DFT results

1. monoclinic Sc2In3GaN6 (space group No. 12), (100)-oriented surface, 9.6 Å thin film: DFT (r2SCAN) (remark: doubtful) workfunction 4.16 eV
2. trigonal Y3Sb2S (space group No. 164), (11-20)-oriented surface, 12.5 Å thin film: DFT (r2SCAN) workfunction 3.53 eV
3. tetragonal Sn3AsTe2 (space group No. 139), (110)-oriented surface, 6.1 Å thin film: DFT (r2SCAN) workfunction 4.49 eV
4. triclinic Pt7Cu4 (space group No. 2), (010)-oriented surface, 13.8 Å thin film: vdW-DF-cx workfunction 5.21 eV
5. tetragonal Ti5Se4 (space group No. 87), (101)-oriented surface, 6.5 Å thin film: DFT (PBEsol) workfunction 3.57 eV
6. monoclinic Ti3CuAl2 (space group No. 10), (001)-oriented surface, 20.5 Å thin film: r2SCAN+D3(BJ)-ATM workfunction 4.27 eV
7. tetragonal IrCoGa2 (space group No. 123), (110)-oriented surface, 8.3 Å thin film: DFT (r2SCAN) workfunction 4.87 eV
8. monoclinic W5Mo (space group No. 12), (100)-oriented surface, 4.7 Å thin film: optB88-vdW workfunction 4.46 eV
9. D4-ordered AgSbTe2, (110)-oriented surface, 9.0 Å thin film: DFT (r2SCAN) workfunction 4.41 eV
10. Pd4Cu3In2 (space group C2/m), (100) surface, 8.0 Å film: DFT (r2SCAN) workfunction 4.45 eV
11. V5Ru6Zn (space group Cmmm), (010) surface, 6.3 Å film: hybrid DFT (HSE06) workfunction 5.02 eV
12. orthorhombic Sr2CaAu (space group No. 62), (110)-oriented surface, 9.4 Å thin film: N12-SX workfunction 2.44 eV